According to r2SCAN, CoNiSi₂ (Pmn2₁) ([010]–[001] shear strain: +1.8%) has a computed E_gap of 0.00 eV.

At the HSE06 level, In₄Ga₃AlAs₈ (P4̄m2) (under uniaxial strain of -3% in the [110] direction) shows a computed E_gap of 0.81 eV.

At the r2SCAN level, Sc2Ag2Cu2MgIn (P-4m2) shows a computed E_gap of 0.00 eV.

According to HSE06, FeRuGa (Amm2) has a computed E_gap of 0.00 eV.

According to HSE06, KAlSeTe (I2₁2₁2₁) has a computed E_gap of 3.40 eV.

At the DD-RSH-CAM level, Ge2H12B2N2 (P21/c) shows a computed E_gap of 6.61 eV.

According to HSEsol, SrPtGa₆ (P4/mmm) has a computed E_gap of 0.00 eV.

At the LMBJ level, GaAl6NAs6 (Cm) (-2.4% uniaxial strain along [100]) shows a computed E_gap of 1.16 eV.

At the r²SCAN+D3(BJ) level, In₃GaAs₃Sb (Cm) shows a computed E_gap of 0.00 eV.

At the r²SCANh level, Sr2CaB6O12 (R-3) (on the lattice of Ba2CaB6O12) shows a computed E_gap of 6.33 eV.

According to HSE06, CaAgTe2 (P4/mmm) (on the lattice of CaAgSe2) has a computed E_gap of 0.00 eV.

At the GW (G0W0 from r²SCAN) level, Sn3HfSSe7 (Cm) shows a computed E_gap of 0.63 eV.

According to N12, gamma′-NbCo₃ (under uniaxial strain of -0.8% in the [001] direction) has a computed E_gap of 0.00 eV.

At the WC level, AuCuBi₂O₂S₂ (P4̄m2) (cell parameters taken from AgCuBi₂O₂S₂) (remark: doubtful: the gap is so narrow that the bands may be crossed or inverted) shows a computed E_gap of 0.11 eV.

At the HSE06 level, Ca₄Al₂Ge₂AsP (Pm) shows a computed E_gap of 0.46 eV.

According to optB86b-vdW, Hf₂N₂Se (P6₃/mmc) has a computed E_gap of 0.62 eV.

According to SCAN+rVV10, CsMgIrCl₆ (P312) has a computed E_gap of 2.72 eV.

According to HSE06, Ge₂SSeTe₂ (P2) (cell parameters taken from Sn₂SSeTe₂) has a computed E_gap of 1.13 eV.

According to HSE06, La₄PdO₇ (C2/m) (under uniaxial strain of -1.5% in the [100] direction) has a computed E_gap of 2.18 eV.

According to MGGAC, Zn₄AlGaO₇ (P6₃/mmc) has a computed E_gap of 1.90 eV.

At the HSE06 level, K₂BaSnI₆ (R3) (4 GPa) shows a computed E_gap of 3.46 eV.

According to LDA, Zr2TiWN4 (C2/m) has a computed E_gap of 0.00 eV.

According to LDA, Zr₃TiO₈ (P4̄3m) has a computed E_gap of 3.43 eV.

According to PBEsol, Ta₂W₄C₃N₃ (P3m1) has a computed E_gap of 0.00 eV.